Simulation summary

Crystal  Space group  Method  V/N [Å3/atom]
Bi2SbGaTe6  Cm  rev-vdW-DF2  32.6